{"formula": "low-density a-InGaZnO4 model with ρ = 5.53 g·cm⁻³", "case": "In atom (bonded to 6 O at 2.08 to 2.37 Å), pristine, quenched model 7", "xc": "r2SCAN with semicore states", "remark": "such values missed their lab check, which had only other elements; a learned potential made the glass", "quadrupole coupling C_Q of ¹¹⁵In [MHz]": -305}